crystal	space group	system	theory	remark	local spin population from Voronoi analysis [electrons]
diamond cubic elemental silicon	No. 227	F_i–Sn_Si center, charge 0, spin 1/2, about Cs symmetry, nucleus: Si with 3 Si at 2.33 Å and 1 Sn at 2.51 Å, 2.51 Å from the atom with the most spin	r²SCAN on HSE06 geometries	this charge is never the stable one; probably depends on the cell's size	0.043